DFT-PBE run on tetragonal TaAlO4 in I41md, (110) face, 6.9 Å film finished: mean distance to the nearest neighbour = 1.884 Å, distance between the film's outermost nuclei = 6.553 Å, shortest distance between two atoms = 1.859 Å
DFT-PBE run on matlockite-type BaFCl, (100) face, 8.9 Å film finished: mean distance to the nearest neighbour = 2.774 Å, distance between the film's outermost nuclei = 6.715 Å, shortest distance between two atoms = 2.557 Å
PBE+D3(BJ) run on trigonal HfSSe in P3m1, freestanding sheet, 2 layers finished: mean distance to the nearest neighbour = 2.586 Å, height between the outermost atoms = 9.005 Å, mean spacing of the layers = 5.961 Å
DFT-PBEsol run on L11 NiCu in R-3m, (10-10) surface, 5.7 Å film finished: mean distance to the nearest neighbour = 2.409 Å, distance between the film's outermost nuclei = 4.792 Å, shortest distance between two atoms = 2.351 Å